DFT results

native cobalt oxide, modelled as wurtzite CoO(0001) with 5.7 bridging OH/nm², reaction OH* + Hacac → acac* + H2O (Hacac = acetylacetone (enol)), A = 1.40 nm² per cell by optB88-vdW//r²SCAN+rVV10 (remark: r2SCAN+rVV10 missed its lab check on barriers; this method nearly closes the oxide's gap) → activation barrier from the adsorbed state 0.14 eV, apparent activation energy relative to the separated reactants -0.66 eV
gaseous AsH2, name: arsenic dihydride by ωB97X-D3(BJ) → ω_1 (harmonic, 3 modes in ascending order) 1027 cm^-1, ω_2 (harmonic, 3 modes in ascending order) 2240 cm^-1, ω_3 (harmonic, 3 modes in ascending order) 2248 cm^-1
CSi (F-43m), B_C at the (111) intrinsic stacking fault, in the q = -1 charge state by PBEsol on rescaled r²SCAN geometries (VASP) (remark: not checked against measurements; uncertain by about 0.01 eV from the potential step across the fault) → dopant segregation energy at the site closest to the fault plane, taken from the side of the polar fault with the lower dopant energy, negative values meaning segregation is favored 0.057 eV, minimum segregation energy over sites near the planar fault, for the side of the polar fault on which the defect has the lower energy, negative if bound to the fault -0.036 eV
the reaction Rh(acac)(cod)* → Rh(CH3C(O)CHC(CH2)O)(cod)* + H* on Rh(111) precovered with 5.7 NH per nm², 1.57 nm² cell, acac: acetylacetonate, cod: 1,5-cyclooctadiene by RPBE//rev-vdW-DF2 (remark: any barrier to entering the layer is left out) → transition-state energy relative to the gas-phase reactant 3.69 eV
C guest atom in an interstitial hole of the asymmetric 86° (8 -9 1 5)/(4 -3 -1 -15) grain boundary of A3 (hcp) Ru, site at rank 62 of 84 in descending stability according to a machine-learned interatomic potential, solute atoms per area 0.97 nm⁻² by RPBE (remark: not checked against measurements) → energy change on moving the solute from its most stable site in bulk Ru to this site (negative if bound) -0.04 eV
Si2Cl6/TiN(111) (Ti-terminated, clean), undissociated, 1.08 molecules/nm² by r²SCAN+rVV10 (remark: the slab's magnetism is unchecked; the slab's magnetism is probably much exaggerated; at best metastable, as a reacted form is lower in r2SCAN+rVV10) → slab deformation energy 0.04 eV, adsorbate distortion energy 0.05 eV, adsorbate-surface interaction energy E_int at the adsorbed geometry -0.98 eV, nonlocal dispersion contribution to the adsorption energy -0.54 eV
clean Cu(111), bis(cyclopentadienyl)ruthenium adsorbed on a full inhibitor layer of butylphosphonic acid (bound by BuPO3H2 → PC4H10O3* + ½ H2; 5.4 per nm²), 1.48 nm² periodic slab, gas held at 10 Pa by transition-state theory on rev-vdW-DF2//r²SCAN+rVV10 (remark: not checked against measurements; with estimated vibrations) → log10 of the equilibrium site occupancy (fraction of sites) by the intact molecule at 250 °C, neglecting reactions -9.4
polar o-HfO2 with 6.25% of the cations replaced by Ti, (001) layer under equibiaxial strain of -1%, one Hf30Ti2O64 special quasi-random cell, domain-wall-free polarization reversal through the tetragonal phase by r²SCAN+rVV10 (remark: not checked against measurements) → ferroelectric switching barrier 90.2 meV per formula unit, ΔE(reversed − initial), same dopant site occupancy 2.0 meV per formula unit, c-axis spontaneous polarization, half the polarization change on switching 58.0 μC/cm²
clean Si(001)-2×1, strained by −3.0% in its plane, reaction SiH2Cl2(g) → SiH2Cl* + Cl* (dissociative adsorption; the two halves go to the two atoms of one dimer) at whichever two nearby dimer atoms give the lowest path (bare Si and bare Si), 2.22 nm² cell by RPBE//r²SCAN+rVV10 (remark: r2SCAN+rVV10 missed its lab check on barriers) → activation energy from the adsorbed state 0.15 eV, TS energy vs. separated reactants 0.26 eV, activation energy of the reverse reaction 1.69 eV, overall barrier height, largest energy difference between any state and a later, higher one 0.26 eV
the reaction PtCl2* → PtCl* + Cl* on Si-terminated PtSi(011) (axes b < a < c) by harmonic transition-state theory on r²SCAN+rVV10//rev-vdW-DF2 (remark: the same calculation in rev-vdW-DF2 missed its lab check on barriers; the surface itself rearranges) → base-10 logarithm of the forward reaction rate constant in s⁻¹ at 200 °C 6.8, base-10 logarithm of the forward reaction rate constant in s⁻¹ at 300 °C 7.7, base-10 logarithm of the forward reaction rate constant in s⁻¹ at 400 °C 8.4, log10 of the reverse rate coefficient in s⁻¹ per surface site at 300 °C, for unit coverages of the reacting species 2.2
GaAs (gallium arsenide) (F-43m), substitutional Ga on the As site at the Ga-core 30° Shockley partial, Burgers vector 1/6⟨112⟩, line along ⟨110⟩, glide plane (111), core structure: glide set, with its core atoms paired along the line, one defect per 16.0 Å of line by r²SCAN → dNN(Ga), bulk, q = -1 2.38 angstrom, Löwdin atomic charge on Ga in the bulk (q = -1) -0.25 e, local magnetic moment of Ga in the bulk host, charge state -1 (Hirshfeld partitioning) 0.20 Bohr magnetons
an O vacancy in amorphous In-Zn oxide (In:Zn = 1:2), 156-atom sample no. 3, Fermi level at the conduction band minimum, against ½O2 by DD-PBE0 (remark: a learned potential made the glass; not checked against measurements) → formation energy of the most stable site plus percolation barrier for migration, charge +2 3.33 eV
SiO2(101) (α-cristobalite, single SiOH: 4.9 nm⁻²), C atom (in C8H19MoN2O; bonded to N and 3 C; one of 2 alike) of the adsorbed product of the step O-Mo(NtBu)2(NMe2)* + H2O → O-Mo(NtBu)2(OH)* + HNMe2 (earlier: Mo(NtBu)2(NMe2)2 binds at O-H and loses NMe2 as HNMe2), adsorbed at a surface density of 0.61 × 10¹⁴ per cm² by HSE06 ΔSCF on r²SCAN+rVV10 geometries (remark: not checked against measurements; the product may have lower forms) → core-level C 1s binding-energy shift (relative to C bonded to N and 3 C in gaseous Mo(NtBu)2(NMe2)2) 0.43 eV
CoSi2 (Fm-3m), fluorite-type structure, under a constant hydrostatic tension of 2 GPa, in tension along [100], other stresses relaxed, stress and strain counted from the hydrostatic state by GGA-PBEsol (remark: past the first instability in r2SCAN) → true tensile stress σ at ε = 45% 38.0 GPa, true tensile stress σ at ε = 47.5% 38.6 GPa, true tensile stress σ at ε = 50% 38.9 GPa, true tensile stress σ at ε = 52.5% 39.0 GPa, true tensile stress σ at ε = 55% 39.1 GPa, true tensile stress σ at ε = 57.5% 39.1 GPa
TiAlN2 (titanium aluminum nitride) (I41/amd), H bound to the Ti vacancy, H coordinated to 1 N, one Al atom shifted from its own site onto the Ti sublattice by PBEsol on rescaled r²SCAN geometries (remark: not checked against measurements; the lone vacancy reconstructs, with one Al atom moved from its own site to a site of Ti) → interstitial H–vacancy binding energy without zero-point correction (positive = attractive) 2.16 eV, trapping energy of interstitial hydrogen at the vacancy (positive if trapping is favourable, including r2SCAN zero-point energy) 2.14 eV
wurtzite AlN with Zn on 8.33% of the cation sites and Hf on 8.33% of the cation sites, stress-free, one quasi-random Al40Zn4Hf4N48 cell, single domain by HSE (remark: the same calculation in r2SCAN+rVV10 missed its lab check) → piezoelectric coefficient d33 7.8 pm/V, piezoelectric coefficient d31 -3.1 pm/V, piezoelectric coefficient d15 -2.9 pm/V, effective piezoelectric coefficient d33,f of a clamped film along c 5.53 pm/V
ZnO (zinc oxide), As dopant on an O site (AsO), charge 0, spin 1/2, about Cs symmetry, nucleus: As with 4 Zn at 2.33 to 2.35 Å, part of the defect and with the most spin by HSE (remark: the isotropic part lacks core polarization; in a test radical the isotropic part was over 25% off the all-electron value) → isotropic part of the ⁷⁵As hyperfine interaction -70.1 MHz, b(⁷⁵As) (anisotropic hf term, A∥ = a + 2b) 209 MHz
polar orthorhombic (Pca21) ZrO2 with Er on 18.8% of the cation sites and compensating vacancies on 4.69% of the O sites, zero stress, single Zr26Er6O61 SQS, single domain, axis 1 ∥ long axis, axis 3 ∥ P (fluorite reference) by HSE (remark: not checked against measurements; the polar phase is strongly distorted; a more distorted form of the stress-free polar phase is lower) → piezoelectric tensor component e33 0.14 C/m2, piezoelectric tensor component e31 0.48 C/m2, piezoelectric tensor component e32 -0.22 C/m2, piezoelectric tensor component e15 0.20 C/m2, piezoelectric tensor component e24 0.76 C/m2
amorphous InGaZnO4 quenched at 270 K/ps, O atom (bonded to 1 In, 2 Ga and 1 Zn; 3.71 Å from the defect) at interstitial H (charge -1; as H on metal; nearest metals Ga at 1.7 Å, In at 2.0 Å, In at 2.7 Å, Ga at 3.1 Å and Ga at 3.1 Å) by r²SCAN (remark: such values missed their lab check; a learned potential made the glass; usually not the lowest form at this charge) → ¹⁷O quadrupole coupling C_Q (eQV_zz/h) -2.59 MHz, quadrupolar asymmetry 0.60
monoclinic (P21/c) ZrO2 with Al on 12.5% of the cation sites and compensating vacancies on 3.12% of the O sites, with the dopants filling adjacent cation planes in turn, normal to the polar phase's b axis, stress-free, Zr28Al4O62 cell by r²SCAN+rVV10 (remark: the monoclinic phase is strongly distorted) → mean BEC of Al 3.26 e, mean BEC of Zr 5.17 e, mean BEC of O -2.55 e
gas-phase dissociation C2HF3⁺ → CF2=CH + F⁺, parent molecule: trifluoroethylene by ωB97M-V//ωB97X-D3(BJ) (remark: not checked against measurements) → E_diss at 0 K 12.79 eV
polar orthorhombic (Pca21) ZrO2 with Ce on 6.25% of the cation sites, (111) film at 0% biaxial strain, one quasi-random Zr30Ce2O64 cell, uniform polarization reversal through the tetragonal structure by DFT-LDA (remark: the same calculation in r2SCAN+rVV10 missed its lab check; real films switch at far lower fields) → intrinsic Ec from the steepest slope of the path (forward) 8.2 MV/cm, backward-switching intrinsic Ec, from the steepest gradient of the energy–polarization path 8.2 MV/cm
gaseous OsF2, name: osmium difluoride by CCSD(T)//ωB97X-D3(BJ) (remark: not checked against measurements) → ionization energy without geometry relaxation 9.93 eV, adiabatic ionization energy 9.80 eV, vertical electron affinity EA_v 2.41 eV, electron affinity E(optimized neutral) − E(optimized anion) 2.45 eV, anion VDE 2.52 eV
gas-phase dissociative ionization e⁻ + Si(NsBu2) → Si⁺ + NsBu2 + 2 e⁻ by B2GP-PLYP-D3(BJ)//ωB97X-D3(BJ) (remark: not checked against measurements) → minimum energy thermochemically required for the reaction at 0 K 11.81 eV